DFT results

PBEsol+DMFT at 600 K, paramagnetic gives LuCrO3 (lutetium chromium oxide) [R-3] (double counting: following, kelvin: 600) a gap of the paramagnet by DMFT of 3.1 eV, a paramagnet's largest lasting local moment along one axis by DMFT of 2.9 μB and a largest instantaneous local moment along one axis by DMFT of 3.07 μB.
r2SCAN+U gives LiV2O5F [Cm] (remark: the crystal is unstable) an oxidation limit against Li of 3.75 V and a reduction limit against Li of 3.94 V.